With r2SCAN+rVV10, we obtain for P-6m2 GaSe(0001) on I41/amd TiO2(101) a work of separation of 0.246 J/m², a shortest distance across of 3.03 Å and an interface dipole of -0.0855 eV.